ωB97X-D3(BJ) predicts that gaseous [(CuI)2]⁺ (doublet, cation of: copper monoiodide dimer) has a Cu–Cu distance of 2.759 Å and a Cu-I distance (min.) of 2.468 Å.